Calculated properties

Crystal & Case & Theory & Remark & Core-level In 3d5/2 binding-energy shift (relative to the substrate's own line) [eV] \\
\hline
hydroxylated bixbyite In2O3(111), with 3.4 bridging OH per nm² & surface In atom (bonded to 5 O, and to N of the adsorbate; 1.1 Å below the adsorbate-free surface's top heavy atom; one of 2 alike) beside the adsorbed product of the step O-H* + Sn(NMe2)4 → O-Sn(NMe2)3* + HNMe2, coverage 0.56 per nm² & PBEsol ΔSCF on r2SCAN+rVV10 geometries & its lab check passed, but had no case like this; the product may have lower forms & -0.09 \\